DFT results

With DFT-r2SCAN, we obtain for the Cr1 Mo1 N4 V2(11-20) surface (P3m1, no. 156) (6.8-Å-thick slab) a DOS within ~0.2 eV of E_F of 0.647 states/eV per atom.

With MACE-MPA-0+D3(BJ) (machine-learned potential), we obtain for neutral interstitial P (P_i) in rhabdophane-type LaPO4 (relative to the pure elements, supercell of 36 atoms) a formation energy of 2.91 eV.

With r²SCAN+rVV10, we obtain for the double perovskite La2NiRuO6(0 1 0) surface (11.3-Å-thick slab) (remark: doubtful: it includes the strain energy of another functional's geometry) a specific surface energy of 1.60 J/m².

Calculations on the marcasite-type CoSe2(0 1 0) surface (11.4-Å-thick slab) with PET-OMat-S (machine-learned potential) yield a specific surface energy of 0.36 J/m².

With DFT-HSE06, we obtain for the Nb5 Ti1(1 0 0) surface (Cmmm, no. 65) (9.2-Å-thick slab) an electron work function of 4.69 eV.

With BLYP, we obtain for S-site As (AsS) (site 1 of 4) in Hg1 S4 Se2 Zn5 (P3m1, no. 156) (1 of 16 replaced) a theoretical largest energy gap near the Fermi level of 0.950 eV and a theoretical energy of the lowest unoccupied state relative to the highest occupied state of 0.000 eV.

Calculations on Zn-site Mg (MgZn) in Cd1 Hg1 Te4 Zn2 (Pmm2, no. 25) (1 of 8 replaced) with DFT (LDA) (remark: doubtful: it includes the strain energy of another functional's geometry) yield a substitution energy of -0.79 eV.

Calculations on Cd substituting for Au in Rb4Au2SbBi (Amm2) (1 in 8) with DFT-r2SCAN (remark: doubtful) yield a total spin moment per cell of 0.250 μ_B and a largest local spin magnetic moment μ_spin of 0.026 μ_B.

With vdW-DF2, we obtain for Pd-site Au (AuPd) in beta-PdCu (1 of 16 replaced) a substitution energy of -0.06 eV.

Calculations on the (010) surface of Hf4TiC2N3 (Immm) (9.0 Å film) with r²SCAN+SOC yield an electron work function of 2.75 eV.

With DFT-r2SCAN, we obtain for Ga-site Sb (SbGa) in As1 Ga1 (12.5% Sb-doped) a lattice parameter along the a axis of 5.785 Å, an average distance from the dopant site to its 4 nearest neighbors of 2.706 Å and a per-atom volume change ΔV/V_0 of 6.375 %.

Calculations on the Br4 Cs2 I2 Sn1(1 0 0) surface (I4/mmm, no. 139) (7.9-Å-thick slab) with GAM (remark: doubtful: it includes the strain energy of another functional's geometry) yield a specific surface energy of 0.09 J/m².